First-principles data

According to GGA-PBEsol, the (110) surface of TiNbGe4 (space group F222) (6.5 Å film) has a work function of 4.44 eV.